First-principles data

transition-state theory on ωB97M-V//r2SCAN+rVV10 gives the reaction O-Ru(EtCp)* + N2H4 → O-Ru(NHNH2)* + EtCpH (co-reactant's ligand exchange; following O-H* + Ru(EtCp)(dmpd) → O-Ru(EtCp)* + Hdmpd; the grafted Ru is bonded to one O and one OH of the surface; dmpd = 2,4-dimethylpentadienyl) on hydroxylated α-cristobalite SiO₂(101) with 4.9 single silanols per nm² (1.63 nm² cell) (remark: r2SCAN+rVV10 missed its lab check on barriers; a spin crossing wasn't calculated; the products lie above the transition state; the reference surface relaxed to a lower form) a log10 k_ads→TS (k in s⁻¹) at 100 °C of -13.9, a log10 k_ads→TS (k in s⁻¹) at 200 °C of -8.4, a log10 k_ads→TS (k in s⁻¹) at 300 °C of -4.8 and a log10 k_ads→TS (k in s⁻¹) at 400 °C of -2.3. r2SCAN+rVV10 predicts that the removal of one surface atom as Ru(g) on initially bare Ru(0001), after adsorbing 11.9 H per nm² (0.76 nm² cell) (remark: not checked against measurements; an upper bound) has a removal energy at the easiest site found, with any ligands taken from the surface of 8.39 eV. rev-vdW-DF2 gives NCCHO(a) → CHCN(a) + O(a) on the Cu(111) facet (remark: not checked against measurements) a ΔE_rxn (species adsorbed separately) of 0.03 eV. transition-state theory on rev-vdW-DF2 with r2SCAN+rVV10's prefactor gives an isolated Mn adatom on H-passivated Si(111) with one H per top-layer Si atom (remark: the same calculation in r2SCAN+rVV10 missed its lab check on barriers; the adatom is metastable, as it's lower once it enters or rearranges the surface) a jump rate per path along the easiest diffusion direction at 25 °C of 1.5e+08 s⁻¹, a jump rate per path along the easiest diffusion direction at 100 °C of 1.2e+09 s⁻¹, a jump rate per path along the easiest diffusion direction at 250 °C of 1.3e+10 s⁻¹ and a jump rate per path along the easiest diffusion direction at 400 °C of 4.7e+10 s⁻¹. LAK with a full core hole on r2SCAN geometries gives an O atom (neighbours Ga at 1.84 Å (which has 4 O), Ga at 1.87 Å (4 O), In at 2.18 Å (6 O)) in low-density a-InGaZnO₄ model with ρ = 5.53 g·cm⁻³ (defect-free, quenched sample 4, 1 eV broadening, energy scale calibrated to ZnO's measured peak) (remark: not checked against measurements; a learned potential made the glass) an O K-edge absorption intensity at the top of peak 1 of 3 (as a cross section) of 0.97 Mb, an O K-edge XAS peak cross-section (peak 2 of 3) of 1.16 Mb and an O K-edge absorption cross section at the 3rd of 3 peaks of 0.40 Mb. transition-state theory on r2SCAN+rVV10 gives the reaction Mo(PhEt)2 → Mo(PhEt)* + PhEt* (Mo(PhEt)2 = bis(ethylbenzene)molybdenum) at a full inhibitor layer of butanal (bound by butanal → C4H7O* + ½ H2; 5.6 per nm²), less one molecule per cell, on bare TiN(100) (1.78 nm² cell, gas at 10 Pa) (remark: not checked against measurements; from a constrained structure, not a true saddle; with estimated vibrations) a log10 of the attempt frequency for reaction from the adsorbed state in s⁻¹ at 250 °C of 12.8 and a log10 of the first-order rate constant for reaction of the adsorbed species, in s⁻¹, at 250 °C of -67.6. transition-state theory on optB88-vdW//r2SCAN+rVV10 predicts that (cyclopentadienyl)tris(dimethylamido)zirconium adsorbed on a full inhibitor layer of aniline (bound by aniline → C6H6N* + ½ H2; 2.0 per nm²) on bare W(110) surface (1.48 nm² cell) (remark: not checked against measurements; its electronic state is in doubt; with estimated vibrations) has an Arrhenius E_des for intact molecular desorption at 250 °C of 1.12 eV, a log10 of the molecular desorption rate constant in s⁻¹ at 150 °C of 5.7, a log10 of the molecular desorption rate constant in s⁻¹ at 250 °C of 8.2 and a log10 of the molecular desorption rate constant in s⁻¹ at 350 °C of 9.9. PBE0-D3(BJ)//ωB97X-D3(BJ) predicts that the reactant complex for gas-phase abstraction from TiI₄ by SiH₃ to give TiI₃ and SiH₃I (doublet) (remark: not checked against measurements) has a H(298 K) − ΣH(free reactants, 298 K) of -8.8 kJ/mol.